Calculations on a Ge vacancy near the SiO₂ interface with fully relaxed (001)-oriented Si₀.₂₅Ge₀.₇₅ (in the Si₀.₂₅Ge₀.₇₅, 6.1 Å away from interface 2, site bonded to 3 germanium and 1 silicon atoms) with TASK (remark: one site in one model; one charge is only metastable; not converged with the cell's size; the same calculation in HSE06 missed its lab check) yield a transition level above valence band of Si0.25Ge0.75 (+1/0) of -0.25 eV.